Calculated properties

According to GFN1-xTB (tight binding), rhombohedral InBi3Te3 (R3m, no. 160) (ε_biax = +1% in the (0001) plane) has a strain energy per atom of 0.598 meV atom⁻¹ and an avg. in-plane stress (+ = tension) of 0.448 GPa. At the DFT (PBE) level, monoclinic Sc3Ga2N5 (C2/m, no. 12) shows a lowest zone-center optical phonon frequency (negative if imaginary) of 38.19 cm⁻¹ and a ⟨ε∞⟩ of 9.710.